[DFT-PBEsol] PbBiSe2F (P4/nmm), using the BaBiSe2F cell parameters: onset of strong absorption (10 per μm) = 1.094 eV, reflectance at 589 nm = 49.48 %, refractive index at 589 nm = 3.150, extinction coefficient at 589 nm = 2.778, refractive index at 193 nm = 0.974, extinction coefficient at 193 nm = 1.524
[DSH] ordered MgSe0.5S0.5 (Pmc2_1): onset of strong absorption (10 per μm) = 5.884 eV, reflectance at 589 nm = 11.11 %, refractive index at 589 nm = 2.000, extinction coefficient at 589 nm = 0.000, refractive index at 193 nm = 3.130, extinction coefficient at 193 nm = 0.477
[DFT-PBEsol] ordered Ga0.4Al0.6P (Cm): onset of strong absorption (10 per μm) = 2.965 eV, reflectance at 589 nm = 31.49 %, refractive index at 589 nm = 3.558, extinction coefficient at 589 nm = 0.008, refractive index at 193 nm = 1.203, extinction coefficient at 193 nm = 2.771
[DFT (LDA)] ordered ZnSe0.125Te0.875 (Pmm2): onset of strong absorption (10 per μm) = 2.241 eV, reflectance at 589 nm = 32.82 %, refractive index at 589 nm = 3.650, refractive index at 193 nm = 1.343
[MGGAC] HgZnSSe (P6_3mc): onset of strong absorption (10 per μm) = 3.012 eV, reflectance at 589 nm = 20.47 %, refractive index at 589 nm = 2.625, extinction coefficient at 589 nm = 0.246, refractive index at 193 nm = 2.340, extinction coefficient at 193 nm = 1.887
[DFT-HSE06] Pb5Ge3O8 (I4mm): onset of strong absorption (10 per μm) = 3.131 eV, reflectance at 589 nm = 21.71 %, refractive index at 589 nm = 2.745, extinction coefficient at 589 nm = 0.012, refractive index at 193 nm = 1.821, extinction coefficient at 193 nm = 1.629
[TASK] Au3NbSe3Te (R3m): onset of strong absorption (10 per μm) = 2.127 eV, reflectance at 589 nm = 33.56 %, refractive index at 589 nm = 3.700, extinction coefficient at 589 nm = 0.432, refractive index at 193 nm = 1.786, extinction coefficient at 193 nm = 0.923
[DFT-r2SCAN] Sc2VAsO8 (Amm2): onset of strong absorption (10 per μm) = 4.083 eV, reflectance at 589 nm = 12.61 %, refractive index at 589 nm = 2.101, extinction coefficient at 589 nm = 0.000, refractive index at 193 nm = 2.181, extinction coefficient at 193 nm = 1.038
[mTASK] Pb2P2O7 (C2/m): onset of strong absorption (10 per μm) = 6.207 eV, reflectance at 589 nm = 7.017 %, refractive index at 589 nm = 1.721, extinction coefficient at 589 nm = 0.000, refractive index at 193 nm = 2.239, extinction coefficient at 193 nm = 0.292
[DFT-HSE06] Pd2Se3 (Cmcm): onset of strong absorption (10 per μm) = 1.707 eV, reflectance at 589 nm = 41.11 %, refractive index at 589 nm = 4.210, extinction coefficient at 589 nm = 1.205, refractive index at 193 nm = 1.690, extinction coefficient at 193 nm = 1.630
[DFT-PBEsol] LaCu2BiO2Se2 (Cmm2): onset of strong absorption (10 per μm) = 1.741 eV, reflectance at 589 nm = 37.54 %, refractive index at 589 nm = 3.835, extinction coefficient at 589 nm = 1.087, refractive index at 193 nm = 1.912, extinction coefficient at 193 nm = 2.359
[DFT-HSE06] Ag2Bi2ZrO4Se2 (I4/mmm), under biaxial strain of -1.5% in the (001) plane: onset of strong absorption (10 per μm) = 2.087 eV, reflectance at 589 nm = 34.52 %, refractive index at 589 nm = 3.774, refractive index at 193 nm = 1.811, extinction coefficient at 193 nm = 2.003
[DFT-HSE06] Mg2Cd5S5Se2 (Cm): onset of strong absorption (10 per μm) = 3.603 eV, reflectance at 589 nm = 17.19 %, refractive index at 589 nm = 2.416, extinction coefficient at 589 nm = 0.003, refractive index at 193 nm = 2.536, extinction coefficient at 193 nm = 1.576
[r2SCAN+D4] ordered HgSe0.75S0.25 (Pm): onset of strong absorption (10 per μm) = 2.555 eV, refractive index at 589 nm = 3.425, extinction coefficient at 589 nm = 0.174, refractive index at 193 nm = 1.154, extinction coefficient at 193 nm = 1.961
[mBJ] GeTiO3 (Pm-3m): onset of strong absorption (10 per μm) = 3.608 eV, reflectance at 589 nm = 23.73 %, refractive index at 589 nm = 2.900, extinction coefficient at 589 nm = 0.000, refractive index at 193 nm = 1.831, extinction coefficient at 193 nm = 2.272
[DFT-r2SCAN] BiAsO4 (I4_1/amd): onset of strong absorption (10 per μm) = 4.047 eV, reflectance at 589 nm = 13.92 %, refractive index at 589 nm = 2.190, extinction coefficient at 589 nm = 0.000, refractive index at 193 nm = 2.160, extinction coefficient at 193 nm = 1.107; vs measured: BiAsO4 (β, I41/a): refractive index 2.2 (at 589 nm, only one index listed)